{"compound": "gaseous YCl", "system": "name: yttrium monochloride", "method": "ωB97X-D3(BJ)", "zero point energy (ZPE) [eV]": 0.024, "vibrational constant ω_e [cm-1]": 390}
{"compound": "gaseous Ta(NMe2)2⁺", "system": "singlet, cation of: bis(dimethylamido)tantalum", "method": "ωB97X-D3(BJ)", "remark": "a ground state's spin is unsure", "zero point energy (ZPE) [eV]": 4.489}
{"compound": "gaseous AlH3(thf)⁺", "system": "doublet, cation of: trihydrido(tetrahydrofuran)aluminium", "method": "ωB97X-D3(BJ)", "zero point energy (ZPE) [eV]": 3.768}
{"compound": "gaseous InClI⁻", "system": "singlet, anion of: chloroiodoindium", "method": "ωB97X-D3(BJ)", "zero point energy (ZPE) [eV]": 0.029}
{"compound": "gaseous TiF4(thf)⁺", "system": "doublet, in loosely held pieces, cation of: tetrafluoro(tetrahydrofuran)titanium", "method": "ωB97X-D3(BJ)", "zero point energy (ZPE) [eV]": 3.405}
{"compound": "gaseous InMe2(CH2SiMe3)⁻", "system": "doublet, anion of: dimethyl(trimethylsilylmethyl)indium", "method": "ωB97X-D3(BJ)", "zero point energy (ZPE) [eV]": 5.623}
{"compound": "gaseous Hf(OMe)4(AsH3)⁺", "system": "doublet, rearranged, cation of: (arsine)tetramethoxohafnium", "method": "ωB97X-D3(BJ)", "zero point energy (ZPE) [eV]": 5.291}
{"compound": "gaseous SiCl2(py)", "system": "name: dichloro(pyridine)silicon", "method": "ωB97X-D3(BJ)", "zero point energy (ZPE) [eV]": 2.601}
{"compound": "gaseous GaHMe⁻", "system": "singlet, anion of: hydrido(methyl)gallium", "method": "ωB97X-D3(BJ)", "zero point energy (ZPE) [eV]": 1.043, "lowest harmonic frequency [cm-1]": 139, "ω_max (harmonic) [cm-1]": 3084}
{"compound": "gaseous GaF2", "system": "name: gallium difluoride", "method": "ωB97X-D3(BJ)", "zero point energy (ZPE) [eV]": 0.094}
{"compound": "gaseous Ru(iPrCp)2⁺", "system": "doublet, cation of: bis(isopropylcyclopentadienyl)ruthenium", "method": "ωB97X-D3(BJ)", "zero point energy (ZPE) [eV]": 9.303}
{"compound": "gaseous RhF", "system": "name: rhodium monofluoride", "method": "ωB97X-D3(BJ)", "zero point energy (ZPE) [eV]": 0.033, "vibrational constant ω_e [cm-1]": 535}
{"compound": "gaseous BFCl", "system": "name: chlorofluoroboron", "method": "ωB97X-D3(BJ)", "zero point energy (ZPE) [eV]": 0.157}
{"compound": "gaseous Mo(CO)2(CNMe)⁻", "system": "doublet, anion of: dicarbonyl(methyl isocyanide)molybdenum", "method": "ωB97X-D3(BJ)", "zero point energy (ZPE) [eV]": 1.744}
{"compound": "gaseous TaCl4(OMe)", "system": "name: tetrachloro(methoxo)tantalum", "method": "ωB97X-D3(BJ)", "zero point energy (ZPE) [eV]": 1.303}
{"compound": "gaseous GaH3(PH3)⁻", "system": "doublet, rearranged, anion of: trihydrido(phosphine)gallium", "method": "ωB97X-D3(BJ)", "zero point energy (ZPE) [eV]": 1.111, "lowest harmonic frequency [cm-1]": 34, "ω_max (harmonic) [cm-1]": 2434}
{"compound": "gaseous Ge(NMe2)3", "system": "name: tris(dimethylamido)germanium", "method": "ωB97X-D3(BJ)", "zero point energy (ZPE) [eV]": 6.735}
{"compound": "gaseous Ga(vinyl)3⁻", "system": "doublet, anion of: trivinylgallium", "method": "ωB97X-D3(BJ)", "zero point energy (ZPE) [eV]": 3.356}
{"compound": "gaseous PdOF⁻", "system": "triplet, anion of: fluorooxopalladium", "method": "ωB97X-D3(BJ)", "zero point energy (ZPE) [eV]": 0.097}
{"compound": "gaseous CH2BrI⁺", "system": "doublet, rearranged, cation of: bromoiodomethane", "method": "ωB97X-D3(BJ)", "zero point energy (ZPE) [eV]": 0.764, "lowest harmonic frequency [cm-1]": 163, "ω_max (harmonic) [cm-1]": 3277}
{"compound": "gaseous GaMe(OH)2", "system": "name: dihydroxo(methyl)gallium", "method": "ωB97X-D3(BJ)", "zero point energy (ZPE) [eV]": 1.727}
{"compound": "gaseous Ir(PF3)⁺", "system": "triplet, cation of: (trifluorophosphine)iridium", "method": "ωB97X-D3(BJ)", "zero point energy (ZPE) [eV]": 0.306, "lowest harmonic frequency [cm-1]": 188, "ω_max (harmonic) [cm-1]": 1021}
{"compound": "gaseous LaF⁻", "system": "doublet, anion of: lanthanum monofluoride", "method": "ωB97X-D3(BJ)", "zero point energy (ZPE) [eV]": 0.029, "vibrational constant ω_e [cm-1]": 473}
{"compound": "gaseous Ti(NH2)(NMe2)⁺", "system": "doublet, cation of: amido(dimethylamido)titanium", "method": "ωB97X-D3(BJ)", "zero point energy (ZPE) [eV]": 2.912}